- hexagonal Th-Co-Sn compound ThCoSn (space group P-62m): r2SCAN imaginary dielectric function ε$_2$ (interband only) at 0.5 eV 13, imaginary dielectric function ε$_2$ (interband only) at 0.75 eV 24, imaginary dielectric function ε$_2$ (interband only) at 1 eV 33, imaginary dielectric function ε$_2$ (interband only) at 1.25 eV 35, imaginary dielectric function ε$_2$ (interband only) at 1.5 eV 31, imaginary dielectric function ε$_2$ (interband only) at 2 eV 27
- cubic rhodium platinum silicide RhPtSi (space group F-43m): r2SCAN imaginary dielectric function ε$_2$ (interband only) at 0.5 eV 16, imaginary dielectric function ε$_2$ (interband only) at 0.75 eV 16, imaginary dielectric function ε$_2$ (interband only) at 1 eV 16, imaginary dielectric function ε$_2$ (interband only) at 1.25 eV 17, imaginary dielectric function ε$_2$ (interband only) at 1.5 eV 16, imaginary dielectric function ε$_2$ (interband only) at 2 eV 19
- monoclinic Zr-Pd-Au compound Zr$_2$Pd$_4$Au$_3$ (space group C2/m): r2SCAN imaginary dielectric function ε$_2$ (interband only) at 0.5 eV 60, imaginary dielectric function ε$_2$ (interband only) at 0.75 eV 28, imaginary dielectric function ε$_2$ (interband only) at 1 eV 20, imaginary dielectric function ε$_2$ (interband only) at 1.25 eV 17, imaginary dielectric function ε$_2$ (interband only) at 1.5 eV 19, imaginary dielectric function ε$_2$ (interband only) at 2 eV 21
- monoclinic hafnium gold silicide HfAuSi (space group C2/m): r2SCAN imaginary dielectric function ε$_2$ (interband only) at 0.5 eV 50, imaginary dielectric function ε$_2$ (interband only) at 0.75 eV 35, imaginary dielectric function ε$_2$ (interband only) at 1 eV 24, imaginary dielectric function ε$_2$ (interband only) at 1.25 eV 22, imaginary dielectric function ε$_2$ (interband only) at 1.5 eV 21, imaginary dielectric function ε$_2$ (interband only) at 2 eV 21
- orthorhombic Ti-Pd-Au compound TiPd$_5$Au$_6$ (space group Cmmm): r2SCAN imaginary dielectric function ε$_2$ (interband only) at 0.5 eV 82, imaginary dielectric function ε$_2$ (interband only) at 0.75 eV 57, imaginary dielectric function ε$_2$ (interband only) at 1 eV 47, imaginary dielectric function ε$_2$ (interband only) at 1.25 eV 57, imaginary dielectric function ε$_2$ (interband only) at 1.5 eV 41, imaginary dielectric function ε$_2$ (interband only) at 2 eV 23
- tetragonal Sc-Co-In compound Sc$_4$Co$_3$In (space group P4/mmm): r2SCAN imaginary dielectric function ε$_2$ (interband only) at 0.5 eV 30, imaginary dielectric function ε$_2$ (interband only) at 0.75 eV 31, imaginary dielectric function ε$_2$ (interband only) at 1 eV 20, imaginary dielectric function ε$_2$ (interband only) at 1.25 eV 17, imaginary dielectric function ε$_2$ (interband only) at 1.5 eV 17, imaginary dielectric function ε$_2$ (interband only) at 2 eV 15
- tetragonal ytterbium platinum silicide YbPt$_2$Si$_2$ (space group I4/mmm): r2SCAN imaginary dielectric function ε$_2$ (interband only) at 0.5 eV 81, imaginary dielectric function ε$_2$ (interband only) at 0.75 eV 46, imaginary dielectric function ε$_2$ (interband only) at 1 eV 35, imaginary dielectric function ε$_2$ (interband only) at 1.25 eV 27, imaginary dielectric function ε$_2$ (interband only) at 1.5 eV 20, imaginary dielectric function ε$_2$ (interband only) at 2 eV 12
- YNiRhIn (space group F-43m): r2SCAN imaginary dielectric function ε$_2$ (interband only) at 0.5 eV 46, imaginary dielectric function ε$_2$ (interband only) at 0.75 eV 35, imaginary dielectric function ε$_2$ (interband only) at 1 eV 33, imaginary dielectric function ε$_2$ (interband only) at 1.25 eV 21, imaginary dielectric function ε$_2$ (interband only) at 1.5 eV 14, imaginary dielectric function ε$_2$ (interband only) at 2 eV 14
- orthorhombic yttrium molybdenum boride Y$_3$MoB$_7$ (space group Cmcm): r2SCAN imaginary dielectric function ε$_2$ (interband only) at 3 eV 13, imaginary dielectric function ε$_2$ (interband only) at 5 eV 9.2
- hexagonal Ce-Ni compound CeNi$_5$ (space group P6/mmm): r2SCAN imaginary dielectric function ε$_2$ (interband only) at 3 eV 14, imaginary dielectric function ε$_2$ (interband only) at 5 eV 6.8
- orthorhombic lanthanum yttrium antimonide LaY$_2$Sb$_3$ (space group Immm): r²SCAN+rVV10 imaginary dielectric function ε$_2$ (interband only) at 0.5 eV 1.1, imaginary dielectric function ε$_2$ (interband only) at 0.75 eV 4.4, imaginary dielectric function ε$_2$ (interband only) at 1 eV 12, imaginary dielectric function ε$_2$ (interband only) at 1.25 eV 15, imaginary dielectric function ε$_2$ (interband only) at 1.5 eV 12, imaginary dielectric function ε$_2$ (interband only) at 2 eV 11
- tetragonal copper tin telluride Cu$_2$SnTe$_4$ (space group I-42m): r²SCAN+rVV10 imaginary dielectric function ε$_2$ (interband only) at 0.5 eV 35, imaginary dielectric function ε$_2$ (interband only) at 0.75 eV 24, imaginary dielectric function ε$_2$ (interband only) at 1 eV 14, imaginary dielectric function ε$_2$ (interband only) at 1.25 eV 7.5, imaginary dielectric function ε$_2$ (interband only) at 1.5 eV 6.9, imaginary dielectric function ε$_2$ (interband only) at 2 eV 4.0
- rhombohedral scandium titanium tantalum nitride Sc$_4$TiTa$_3$N$_8$ (space group R-3m): r2SCAN imaginary dielectric function ε$_2$ (interband only) at 3 eV 1.9, imaginary dielectric function ε$_2$ (interband only) at 5 eV 4.5
- tetragonal La$_3$Pt$_2$B$_2$N$_3$ (space group I4/mmm): r2SCAN imaginary dielectric function ε$_2$ (interband only) at 3 eV 6.1, imaginary dielectric function ε$_2$ (interband only) at 5 eV 6.2
- La2Cu3In (space group Fmmm): r2SCAN imaginary dielectric function ε$_2$ (interband only) at 0.5 eV 102, imaginary dielectric function ε$_2$ (interband only) at 0.75 eV 59, imaginary dielectric function ε$_2$ (interband only) at 1 eV 36, imaginary dielectric function ε$_2$ (interband only) at 1.25 eV 25, imaginary dielectric function ε$_2$ (interband only) at 1.5 eV 20, imaginary dielectric function ε$_2$ (interband only) at 2 eV 8.8
- tetragonal lanthanum platinum gold silicide LaPtAuSi$_2$ (space group P4/nmm): r2SCAN imaginary dielectric function ε$_2$ (interband only) at 0.5 eV 45, imaginary dielectric function ε$_2$ (interband only) at 0.75 eV 27, imaginary dielectric function ε$_2$ (interband only) at 1 eV 16, imaginary dielectric function ε$_2$ (interband only) at 1.25 eV 16, imaginary dielectric function ε$_2$ (interband only) at 1.5 eV 13, imaginary dielectric function ε$_2$ (interband only) at 2 eV 15
- tetragonal Ca-Cu-Al compound CaCu$_2$Al$_2$ (space group I4/mmm): r2SCAN imaginary dielectric function ε$_2$ (interband only) at 3 eV 6.8, imaginary dielectric function ε$_2$ (interband only) at 5 eV 4.9
- rhombohedral Sr-Rh-Cu compound SrRh$_2$Cu (space group R3m): r2SCAN imaginary dielectric function ε$_2$ (interband only) at 3 eV 11, imaginary dielectric function ε$_2$ (interband only) at 5 eV 4.8
- tetragonal strontium calcium bismuth fluoride Sr$_2$Ca$_4$Bi$_3$F$_2$ (space group I4/mmm): r²SCAN+rVV10 imaginary dielectric function ε$_2$ (interband only) at 3 eV 7.8, imaginary dielectric function ε$_2$ (interband only) at 5 eV 9.1
- monoclinic Nb-Au-Ga compound NbAuGa (space group P2$_1$/m): r2SCAN imaginary dielectric function ε$_2$ (interband only) at 3 eV 18, imaginary dielectric function ε$_2$ (interband only) at 5 eV 10
- Cr2P (space group P-62m): r2SCAN imaginary dielectric function ε$_2$ (interband only) at 3 eV 17, imaginary dielectric function ε$_2$ (interband only) at 5 eV 8.3
- tetragonal Lu-Co-Ga compound Lu$_2$CoGa$_8$ (space group P4/mmm): r2SCAN imaginary dielectric function ε$_2$ (interband only) at 3 eV 19, imaginary dielectric function ε$_2$ (interband only) at 5 eV 7.1
- orthorhombic RbSnGeTe$_3$ (space group Cmcm): r²SCAN+rVV10 imaginary dielectric function ε$_2$ (interband only) at 3 eV 13, imaginary dielectric function ε$_2$ (interband only) at 5 eV 8.5
- tetragonal hafnium nitride Hf$_2$N (space group I4$_1$/amd): r2SCAN imaginary dielectric function ε$_2$ (interband only) at 3 eV 12, imaginary dielectric function ε$_2$ (interband only) at 5 eV 5.3